First-principles data

Q: What does r2SCAN+rVV10 give for Fr2LiPS4 (No. 70)?
A: The b-axis hole effective mass is 2.4 m_e, the a-axis hole effective mass is 2.5 m_e and the hole effective mass along the c axis is 9.4 m_e.